| compound | space group | case | functional | remark | result | experimental value |
|---|---|---|---|---|---|---|
| TaNbWSe4S2 | Cm | - | PBE+D3(BJ) | doubtful: the average over energy may be far from the value at the Fermi level itself, and can even change the other way | mean density of states in a window of roughly ±0.4 eV centred on E_F 0.382 states/eV per atom | - |
| MgZn3O4 | Amm2 | (010) surface, 4.0 Å film | PET-OMat-S (machine-learned potential) | - | surface energy σ 2.48 J m⁻² | - |
| fcc Ni | - | substitutional Pt, substitution level 1/27 | PET-OMat-S (machine-learned potential) | - | substitution energy -0.17 eV | - |
| SnGeSc4Te8 | C222 | - | PBE | - | mean atomic volume 30.2 Å³/atom | - |
| Ga4B2Sb5P | P1 | - | LDA | - | mass density 5.852 g/cm3; average nearest-neighbour interatomic distance 2.280 Å; lattice parameter a 6.766 Å; unit cell dimension b 6.891 Å; lattice constant c 6.921 Å; ⟨d_NN⟩ for P 1.984 Å | - |
| TiAu | - | (110) film, ~7 Å thick, outermost Au replaced by Pd | PBEsol | - | mean density of states in a window of roughly ±0.2 eV centred on E_F 1.172 states/eV per atom; spin polarization P close to the Fermi level 17.14 %; maximum site-projected spin moment 0.540 μB | - |
| CaFCl | P63/mmc | (11-20) surface, 7.8 Å film | PBE+D3(BJ) | - | calculated direct band gap 5.258 eV | - |
| SnGeSe2 | Cmc21 | (110) facet, 8.3 Å slab | PBE | - | calculated direct band gap 0.844 eV | - |
| Li2SnGeN2O2 | Pc | - | MACE-MPA-0 (machine-learned potential) | - | mean atomic volume 12.5 Å³/atom | - |
| InAl4P2As3 | R3m | (11-20) facet, 8.0 Å slab | PBEsol | - | average nearest-neighbour interatomic distance 2.405 Å; slab thickness between the outermost nuclei 7.166 Å; shortest nearest-neighbor distance 2.327 Å | - |
| Ge2Si | Imma | (100) facet, 7.9 Å slab, dangling bonds saturated with H | PBEsol | - | calculated energy gap 1.12 eV | - |
| β-Co | - | (001) facet, 8.7 Å slab | WC | doubtful: it includes the strain energy of another functional's geometry | surface energy σ 2.92 J m⁻² | Co (Fm-3m): mean surface energy = 1.95 J/m² (solid at melting point) |
| Pt3Zn2Ni | C2/m | - | MACE-MPA-0 (machine-learned potential) | - | shear sound speed (polycrystalline) 2.091 km s⁻¹; elastic Debye temperature θ_D 288.8 K | - |
| TaTe2 | R-3m | sheet, 1-layer | LDA | - | workfunction 4.67 eV | - |
| Hf2Zr4Ni3Pt3Ge6 | P-4m2 | - | PET-OMat-S (machine-learned potential) | - | G_VRH 66.68 GPa; polycrystalline Young's modulus (Hill) 171.6 GPa; C11 218.9 GPa; C12 77.07 GPa; C13 97.92 GPa; C33 224.7 GPa | - |
| MgCdO2 | Pm | - | r2SCAN | - | mean atomic volume 14.0 Å³/atom | - |